orthorhombic La3SnSb (Cmmm) | r2SCAN+rVV10 (remark: metallic, and in good metals electrons carry most of the heat) | bulk over shear modulus 1.80 | longitudinal sound speed 3.77 km/s | transverse sound speed 2.13 km/s | mean sound speed 2.37 km/s | Debye temperature 220 K | minimum lattice thermal conductivity 0.43 W/(m K)
PtTiF6 (C2/m) | r2SCAN+rVV10 | bulk over shear modulus 2.42 | longitudinal sound speed 3.25 km/s | transverse sound speed 1.68 km/s | mean sound speed 1.88 km/s | Debye temperature 236 K | minimum lattice thermal conductivity 0.65 W/(m K)
tetragonal ordered Zr0.5Ti0.5FeIrAl (P-4m2) | DFT (r2SCAN) | bulk over shear modulus 1.67 | longitudinal sound speed 6.17 km/s | transverse sound speed 3.56 km/s | mean sound speed 3.95 km/s | Debye temperature 489 K | minimum lattice thermal conductivity 1.3 W/(m K)
hexagonal K3TaF8 (P6_3mc) | DFT (r2SCAN) | bulk over shear modulus 2.30 | longitudinal sound speed 3.57 km/s | transverse sound speed 1.87 km/s | mean sound speed 2.09 km/s | Debye temperature 251 K | minimum lattice thermal conductivity 0.66 W/(m K)